Computed values

hexagonal La3IrIn3Si2 [P-62m, #189] was studied in DFT (r2SCAN), where its enthalpy of formation equals -0.76 eV per atom.